compound	case	functional	remark	quadrupole coupling C_Q of ¹⁷O [MHz]	field-gradient asymmetry η
amorphous InGaZnO4 (cooled at 270 K/ps)	O atom (bonded to 3 Ga; 3.95 Å from the defect) at interstitial H (charge -1; as H on metal; nearest metals Ga at 1.6 Å, Zn at 3.0 Å, In at 3.0 Å, Zn at 3.1 Å and Ga at 3.2 Å)	DFT (r2SCAN)	such values missed their lab check; a learned potential made the glass; usually not the lowest form at this charge; includes a lasting rearrangement of the glass	-4.30	0.82